Calculated properties

r2SCAN meta-GGA predicts that intermetallic Pd5Sn [R32] has an E_f of -0.3 eV atom⁻¹.